Calculated properties

* Nb3PoBr3Cl4 [P3m1]: r2SCAN+rVV10 shear modulus 14 GPa, elastic modulus 36 GPa
* RbKBaYSe3I [P21/m]: r2SCAN shear modulus 16 GPa, elastic modulus 40 GPa
* Li2Ni19Si6O32 [C2/m]: r2SCAN shear modulus 103 GPa, elastic modulus 264 GPa
* Cs3MnO3 [P21/c]: r2SCAN+U shear modulus 14 GPa, elastic modulus 36 GPa